Calculated properties

Pt5Al [P4/mmm] by PET-OMAD-S (machine-learned potential) => bulk modulus 240 GPa
Cd5S2Se3 [R3m] by PET-OMAD-S (machine-learned potential) (remark: without LO-TO splitting) => highest zone-center phonon frequency 287 cm-1
Cd2Hg2ZnS5 [R3m] by DFT-r2SCAN (remark: doubtful) => lattice thermal conductivity along the c axis at 300 K 0.614 W/(m K)
chalcopyrite ZnSiN2 by G0W0+BSE => refractive index at 589 nm with excitons 2.289; vs observed: ZnSiN2 (Pna21): refractive index = 2.18 (film, at 676.4 nm, in the basal plane, TM guided mode, assumed to be n_y)
InGa2BSb4 [Pm], +1% biaxial strain in the (001) plane by DFT-r2SCAN => longest distance from In to its first shell of neighbours 2.803 Å, strain normal to the (001) plane -0.496 %
Ti2MoPd [Fm-3m] by DFT-r2SCAN => density of states within about 0.2 eV of the Fermi level 0.404 states/eV per atom, mean Fermi velocity 3.776 10⁵ m/s, Drude plasma energy (mean over directions) 3.507 eV, resistivity times mean free path, ρλ (mean over directions) 17.10 10⁻¹⁶ Ω m²
YCoC2 [Amm2] by DFT-r2SCAN => density of states within about 0.2 eV of the Fermi level 0.361 states/eV per atom, mean Fermi velocity 2.312 10⁵ m/s, Drude plasma energy (mean over directions) 2.110 eV, resistivity times mean free path, ρλ (mean over directions) 29.32 10⁻¹⁶ Ω m²
MgCd7SSe7 [P3m1] by DFT-HSE06 => lowest optical phonon at the zone centre (negative if imaginary) 18.37 cm⁻¹
BSi2As [I-42d], +1.5% biaxial strain in the (001) plane, other dimensions held by evGW0@r²SCAN => calculated smallest direct gap 0.683 eV
LaCoNiP2 [I-4m2], +1% biaxial strain in the (001) plane by DFT-r2SCAN => lowest optical phonon at the zone centre (negative if imaginary) 115.0 cm⁻¹
Ag3Au2Zn [P4/mmm], on the lattice of Mg3Au2Zn by LDA (VWN) => density of states within about 0.2 eV of the Fermi level 0.274 states/eV per atom
Cs2ZnPbCl6 [Fm-3m] by DFT-PBEsol => lowest optical phonon at the zone centre (negative if imaginary) 18.36 cm⁻¹